DFT-HSE06 predicts that NbVB₄ (space group Pmmm, #47) ((1+1) SL) (remark: doubtful: it includes the strain energy of another functional's geometry) has a ΔEf of -0.77 eV atom⁻¹.

DFT-r2SCAN predicts that Zr₂Zn₃Ge (space group Pmm2, #25) has a ΔEf of -0.45 eV atom⁻¹.

r2SCAN+D4 gives LiAg₂BiCl₆ (space group R3, #146) a ΔEf of -1.16 eV atom⁻¹.

PET-OMat-S (machine-learned potential) predicts that LaYIrPd (space group F-43m, #216) has a ΔEf of -0.77 eV atom⁻¹.

TM predicts that GaFeN₈ (space group P-1, #2) (remark: doubtful: it includes the strain energy of another functional's geometry) has a ΔEf of 0.51 eV atom⁻¹.

r2SCAN-L predicts that BaSrAg₂Te₂F₂ (space group P4mm, #99) has a ΔEf of -2.09 eV atom⁻¹.

DFT-r2SCAN gives Ta₂AgPt₅ (space group P4/mmm, #123) a ΔEf of -0.60 eV atom⁻¹.

DFT (LDA) predicts that Ca₄Ag₃AuP₄ (space group Imm2, #44) (remark: doubtful: it includes the strain energy of another functional's geometry) has a ΔEf of -0.84 eV atom⁻¹.